Calculated properties

potassium hexafluoroniobate (KNbF6) (Fm-3m) / HSE06 / lowest Γ-point phonon frequency excluding acoustic modes (imaginary reported as negative): 22.32 1/cm
Sn2ZnBeP2As2 (P1) / PET-OMat-S (machine-learned potential) / lowest Γ-point phonon frequency excluding acoustic modes (imaginary reported as negative): 77.69 1/cm